DFT results

| compound | space group | system | functional | remark | result |
|---|---|---|---|---|---|
| La₂GaN₃ | C2/c, #15 | N self-interstitial (Nᵢ) | HSE06 | further charges may be stable | (2+/3+) thermodynamic transition level above the valence band edge 0.98 eV; (2+/3+) thermodynamic transition level below the conduction band edge 1.65 eV; (-/2+) thermodynamic transition level above the valence band edge 1.09 eV; (-/2+) thermodynamic transition level below the conduction band edge 1.54 eV; (3-/-) thermodynamic transition level above the valence band edge 2.51 eV; (3-/-) thermodynamic transition level below the conduction band edge 0.12 eV |
| 1T-HfS₂ | P3̄m1, #164 | Li at an interstitial site (Liᵢ), in the growth that favours it most | r2SCAN+rVV10 with HSE06 band edges | - | defect formation energy at the valence band maximum (q = +1) -1.75 eV; defect formation energy at the valence band maximum (q = 0) 0.08 eV |
| CuAu-type InGaP₂ | - | Ga self-interstitial (Gaᵢ) | r2SCAN with HSE06 band edges | further charges may be stable | number of unpaired spins in charge state +3 0.00; number of unpaired spins in charge state +2 1; number of unpaired spins in charge state +1 0.00 |
| Y₂SnSe₄ | C2/m, #12 | (1 0 0) slab, half a layer of Sn termination above Se | r2SCAN+rVV10 | - | specific surface energy 0.20 J/m^2 |
| thortveitite-type Mn₂V₂O₇ | - | (1 1 1) slab, O termination above O | r2SCAN+U | - | out-of-plane displacement of outer oxygen atoms (positive away from the slab centre) -0.11 Å |
| diamond cubic Si | - | B–Si complex (B_Si–Siᵢ) | HSE06 | - | binding energy (p-type limit, E_F = E_v, isolated defects minus complex) 1.13 eV; binding energy (E_F = E_v + E_g/2, isolated defects minus complex) 1.13 eV; binding energy (n-type limit, E_F = E_c, isolated defects minus complex) 0.61 eV; binding energy (neutral pair from neutral constituents, isolated defects minus complex) 1.45 eV |
| 3R beta-CuSCN | R3m | interstitial S | HSE06 | - | (-/0) thermodynamic transition level above the valence band edge 1.59 eV; (-/0) thermodynamic transition level below the conduction band edge 1.83 eV; (2-/-) thermodynamic transition level above the valence band edge 2.11 eV; (2-/-) thermodynamic transition level below the conduction band edge 1.31 eV |
| HgCdO₂ | R3̄m, #166 | Ni atom occupying a Cd lattice site (Ni_Cd) | r2SCAN with HSE06 band edges | - | ZPL energy for electron capture by the +1 charge state 0.98 eV; relaxation energy for electron capture in charge state +1 0.56 eV; mean phonon energy ħω for electron capture at q = +1 52 meV; Huang–Rhys factor S (lower bound, electron capture, q = +1) 10.7; classical ΔE_b for nonradiative electron capture at charge +1 0.08 eV |
| Sr₂GeO₄ | Pna2₁, #33 | Li atom occupying a Sr lattice site (Li_Sr), site 4a at 0.2 0.71 0.14, in the growth that favours it most | r2SCAN with HSE06 band edges | - | defect formation energy at the valence band maximum (q = +1) 1.66 eV; defect formation energy at the valence band maximum (q = 0) 3.29 eV; defect formation energy at the valence band maximum (q = -1) 3.37 eV |
| SnTe₃O₈ | Ia3̄, #206 | H at an interstitial site (Hᵢ), in the growth that favours it most | r2SCAN with HSE06 band edges | - | E_form (E_F at midgap) 0.13 eV |
| Cu₂TiS₃ | C2/m, #12 | (2 0 1̄) slab, S termination above S and Ti, from the bulk band edges | HSE06 | - | electron affinity 4.84 eV |
| PbO | Cmce, #64 | - | r2SCAN+rVV10 | - | computed band gap energy E_g of the free-standing monolayer 2.93 eV; computed minimum vertical band gap of the free-standing layer 2.98 eV; computed SOC-included band gap E_g of the monolayer 2.71 eV |
| stannite Cu₂CdSnS₄ | I4̄2m, #121 | (1 1 0) slab, Cu₂S₂ termination above CdSnS₂, from the bulk band edges | r2SCAN | - | ionization energy 5.71 eV |
| double perovskite Sr₂DyNbO₆ | - | Dy-on-Sr antisite defect (Dy_Sr), in the growth that favours it most | r2SCAN with HSE06 band edges | further charges may be stable | defect formation energy at the valence band maximum (q = +1) -3.36 eV; defect formation energy at the valence band maximum (q = 0) 0.89 eV |
| BaTi₂O₅ | Pnma, #62 | Nb atom occupying a Ti lattice site (Nb_Ti), site 4c at 0.27 0.25 0.9 | DD-RSH-CAM | - | (0/+) thermodynamic transition level above the valence band edge 4.68 eV; (0/+) thermodynamic transition level below the conduction band edge 1.34 eV; (-/0) thermodynamic transition level above the valence band edge 5.71 eV; (-/0) thermodynamic transition level below the conduction band edge 0.31 eV |
| Ba₂ZrF₈ | Pnma, #62 | (0 0 1) slab, 2 F termination above F | r2SCAN | - | occupied surface-state energy relative to the VBM 0.77 eV; scalar surface stress ½ Tr f (positive if tensile) 0.7 N/m |